Computed values

tetragonal AuPt2Cr [P4/mmm, no. 123], Zn replacing Pt (ZnPt), substituted fraction x = 1/16 by BEEF-vdW => mean density of states in a window of roughly ±0.4 eV centred on EF 0.758 states/eV per atom, spin polarization near EF 75.55 %, total spin magnetic moment of the cell 27.21 Bohr magnetons, maximum site-projected spin moment 3.205 Bohr magnetons